First-principles data

| Compound | Space group | Case | Method | Result |
|---|---|---|---|---|
| baddeleyite-type HfO$_{2}$ | - | Re atom occupying a Hf lattice site | r²SCAN | nearest-neighbour Re–O distance, charge state -4 2.04 Å; Re dopant offset from the lattice site at q = -4 0.53 Å; nearest-neighbour Re–O distance, charge state -5 2.10 Å; Re dopant offset from the lattice site at q = -5 0.60 Å |
| monoclinic ZrO$_{2}$ | - | Re atom occupying a Zr lattice site | DD-RSH-CAM | nearest-neighbour Re–O distance, charge state -3 2.04 Å; Re dopant offset from the lattice site at q = -3 0.69 Å |
| ordered Hf$_{0.5}$Zr$_{0.5}$O$_{2}$ | P2$_{1}$ | Re atom occupying a Zr lattice site, chemically ordered alloy | HSE06 | nearest-neighbour Re–O distance, charge state 0 1.99 Å; Re dopant offset from the lattice site at q = 0 0.29 Å; nearest-neighbour Re–O distance, charge state -1 2.02 Å; Re dopant offset from the lattice site at q = -1 0.43 Å; nearest-neighbour Re–O distance, charge state -2 2.07 Å; Re dopant offset from the lattice site at q = -2 0.55 Å |